We ran r2SCAN+rVV10 on cubic ZnAuPtY (110) (F-43m) and found that its surface energy is 1.05 J/m².

We ran HSE06+D3 on triclinic C26H22O2N6S16 (P-1) and found that its net magnetic moment is 0.00 μB per atom.

When trigonal Sn4Ni3Co (P-3m1) is calculated with DFT-r2SCAN, the formation energy is -0.11 eV per atom.

When monoclinic Rh3CrO6 (P21/c) is calculated with r2SCAN+U, the theoretical least direct gap is 1.00 eV.